Simulation summary

Rb4Y3PaSe8 (R-3m) / r2SCAN+rVV10 / electronic DOS at the Fermi energy 0.40 per eV per atom
monoclinic AlPtScSi (#12) / r2SCAN / volume-normalised absorption cross-section of a small spherical particle in water over 400–700 nm 13 μm²/μm³ / volume-normalised absorption cross-section of a small spherical particle in water over 700–1350 nm 4.0 μm²/μm³
BaY2Pt9 (R-3m) / r2SCAN / resistivity × MFP, worst axis 25.3 ×10⁻¹⁶ Ω m²
trigonal PtMo₂Hf₃ (#164) / r2SCAN / enthalpy of formation -0.44 eV/atom
Rh6SnSb (Fm-3m) / r2SCAN / shortest Rh–Rh bond length 2.78 Å / closest Rh–Sb contact distance 2.78 Å / closest Rh–Sn contact distance 2.78 Å
DyCu4Au (F-43m) / r2SCAN / average Bader charge of Dy 1.60 e / average Bader charge of Cu -0.19 e / average Bader charge of Au -0.85 e
CoTiO3 (R-3) / r2SCAN+U / rate of change of the band gap with pressure -10.5 meV/GPa / theoretical bandgap volume deformation potential α_V 2.01 eV / theoretical rate of change of the minimum vertical gap with the natural logarithm of volume 1.95 eV / d ln μ/d ln V of the magnetic moment μ 0.04 / bulk modulus B 191 GPa
tetragonal Pd₂Zr₃Hf (#99) / r2SCAN / enthalpy of formation -0.50 eV/atom